DFT results

amorphous In-Ga-Zn oxide (In:Ga:Zn = 2:1:2), Ga atom (bonded to 4 O and 1 H; to 4 O without the defect; 1.76 Å from the defect) at interstitial H (charge -1; as H on metal; nearest metals Ga at 1.7 Å, Ga at 1.8 Å, In at 2.7 Å, Zn at 3.0 Å and Ga at 3.3 Å) by HSE06 on r2SCAN geometries (remark: such values missed their lab check; a learned potential made the glass; usually not the lowest form at this charge; the sign means little, as η is near 1) → quadrupole coupling C_Q of ⁷¹Ga -13.5 MHz
rutile TiO2 supercell (8 formula units) containing 1 oxygen vacancy and 2 Al substituting for Ti, film orientation: (100), biaxial strain: +1%, space group: P1, configuration: lowest in energy found, axes: ideal rutile cell by r2SCAN+rVV10 (remark: this method missed its lab check; r2SCAN+rVV10 missed a lab check of how strain shifts anatase's soft mode; undoped rutile TiO2 comes out much too soft) → soft-mode frequency along a 274 cm-1, soft-mode frequency along b 274 cm-1, soft-mode frequency along c 130 cm-1, soft-mode share of the ionic permittivity along a 0.19, soft-mode share of the ionic permittivity along b 0.23, soft-mode share of the ionic permittivity along c 0.45
gas-phase dissociative ionization e⁻ + BCl2(NMe3) → BCl(NMe3)⁺ + Cl + 2 e⁻ by CCSD(T)//ωB97X-D3(BJ) (remark: not checked against measurements) → thermochemical threshold energy at 0 K 10.37 eV
amorphous InGaZnO4 with a low mass density of 5.53 g cm⁻³, In atom (bonded to 5 O at 2.04 to 2.28 Å), undefected host, quenched structure no. 8 by r2SCAN with semicore states (remark: such values missed their lab check, which had only other elements; a learned potential made the glass) → quadrupole coupling C_Q of ¹¹⁵In 335 MHz
AbA/CaC/AcA/CbC-stacked 4-layer MoSe2, registry given bottom first, anions in caps by DFT (LDA) (remark: not checked against measurements) → spacing between the facing atomic planes of layers 1 and 2 (from the bottom) 3.044 Å, spacing between the facing atomic planes of layers 2 and 3 (from the bottom) 3.052 Å, spacing between the facing atomic planes of layers 3 and 4 (from the bottom) 3.044 Å
oxo-transfer reaction CrO2Cl2 + CO → CrOCl2 + CO2 in the gas phase by transition-state theory with Eckart tunneling on r2SCAN-D4//ωB97X-D3(BJ) (remark: the same calculation in ωB97M-V missed its lab check on rates; spin-contaminated; needs a change of spin, so may be far slower) → log10 of the rate constant in cm³ molecule⁻¹ s⁻¹ (100 °C, singlet path, high-pressure limit) -21.0, log10 of the rate constant in cm³ molecule⁻¹ s⁻¹ (200 °C, singlet path, high-pressure limit) -19.2, log10 of the rate constant in cm³ molecule⁻¹ s⁻¹ (300 °C, singlet path, high-pressure limit) -18.0, log10 of the rate constant in cm³ molecule⁻¹ s⁻¹ (400 °C, singlet path, high-pressure limit) -17.2
hexagonal TaSi2 (#180), Mn at the Ta position (Mn_Ta) by RPBE on r2SCAN geometries (remark: not checked against measurements) → solution energy (against bulk Mn and bulk Ta) 1.25 eV
β-Si3N4(0001) covered with NH2 (6.0 nm⁻²) and NH (6.0 nm⁻²), band of the free N-H stretch of weakly hydrogen-bonded NH2 bonded to Hf and Si (one mode per cell) at the reacting site before the step N-HfCl3* + NH3 → N-HfCl2(NH2)* + HCl (earlier: HfCl4 binds at N-H and loses Cl as HCl), 1.5 nm² surface cell by r2SCAN+rVV10 (remark: such values missed their lab check in r2SCAN+rVV10) → harmonic wavenumber 3473 cm-1, harmonic wavenumber with D in place of H 2543 cm-1